crystal & theory & remark & decadic logarithm of the forward rate coefficient in s⁻¹ at 200 °C & decadic logarithm of the forward rate coefficient in s⁻¹ at 300 °C & decadic logarithm of the forward rate coefficient in s⁻¹ at 400 °C & lg(k$_{rev}$/s⁻¹) at 300 °C, site-normalised, unit coverages \\
\hline
BF* + * → B* + F* on Mo(321), with * a surface site & harmonic transition-state theory on r2SCAN+rVV10//rev-vdW-DF2 & the same calculation in rev-vdW-DF2 missed its lab check on barriers & 6.5 & 7.6 & 8.3 & 2.2 \\